Calculations on Rh4AuMg3 (space group I4/mmm) with BEEF-vdW (remark: doubtful: it includes the strain energy of another functional's geometry) yield an energy per atom referenced to the P4/mmm atomic arrangement of -21.50 meV atom⁻¹. Calculations on LaBiO3 (space group P-3m1) (on the lattice of YBiO3) with HSE06+BSE (remark: doubtful) yield an exciton binding energy (lowest direct state) of 0.403 eV and a n(589 nm) with excitonic effects of 2.520. With WC, we obtain for Li2TiN2 (space group P-3m1) a theoretical E_gap of 0.9 eV. Calculations on NbW2S8 (space group P-3m1) with MS1 (remark: doubtful: it includes the strain energy of another functional's geometry) yield a formation energy of -0.2 eV/atom. With DFT (PBEsol), we obtain for Cd4Sn2S3Te3 (space group P3m1) (on the lattice of Pb4Sn2S3Te3) (remark: doubtful: a control may not isolate what it is meant to, or may not be quite as described) a theoretical E_gap of 0.0 eV. Calculations on yttrium oxytelluride (Y2O2Te) (space group I4/mmm) with DFT (PBEsol) yield a min. optical phonon freq. at Γ (imag. as negative) of 72.00 cm-1, a relative permittivity εr (electronic contribution, averaged over directions) of 7.212 and a n_avg (long-wavelength limit, mean over directions) of 2.686. With DFT (PBEsol), we obtain for MnRu2PdCo2 (space group P4mm) (on the lattice of MnFe2PdCo2) an electronic DOS in a window of about ±0.2 eV centered on the Fermi energy of 1.301 states/eV per atom, a spin polarization near the Fermi level of -12.58 %, a largest single-site spin moment (m_max) of 3.048 μ_B, a magnetocrystalline anisotropy energy (positive for an easy axis) of -0.067 meV atom⁻¹, a magneto-crystalline anisotropy energy (MAE) per volume (positive values favour an easy axis) of -0.898 MJ/m³ and an element-resolved orbital moment for the most magnetic element of 0.019 μ_B. With hybrid DFT (HSE06), we obtain for Cd2Cu2PAs (space group P-6m2) (on the lattice of Ca2Cu2PAs) a theoretical E_gap of 0.0 eV.